## plasma-free ALD of Mo metal on Mo(110) by successive pulses of MoO₂F₂, CH₃CH₂I and H₂, doses: 10 Pa for 2 s then 100 Pa for 10 s then 100 Pa for 10 s, with 5 s purges
a mean-field microkinetic model on r2SCAN+rVV10//rev-vdW-DF2 (worse than guessing on published processes) results
remark: this model missed its lab check; saturation is unsure, as dense layers rebuild the surface; no growth of Mo, with solid MoO2 favoured; that may be false, as this functional puts deposition too far uphill
net Mo growth per cycle (300 °C): 0.00 atoms/nm²
net Mo growth per cycle (400 °C): 0.00 atoms/nm²